Calculated properties

Formula & Symmetry & Case & Theory & Atomic volume [Å³/atom] \\
\hline
ordered Al$_{1.5}$Ga$_{0.5}$O$_3$ & Pc, monoclinic & +1% uniaxial strain along [010] & PBEsol & 8.7 \\